PBEsol predicts that Y2ZrCu3 [P-3m1] has an E_f of -0.13 eV per atom.

r²SCAN gives RuSi [Pnma] an E_f of -0.58 eV per atom. When RuSi (phase not stated) is measured, the formation enthalpy is -67 kJ/mol (298 K).

r²SCAN gives CsNa2BN2 [I4/mmm] an E_f of -0.68 eV per atom.

r2SCAN+D3(BJ) gives SnAs2O6F2 [P-3m1] an E_f of -1.62 eV per atom.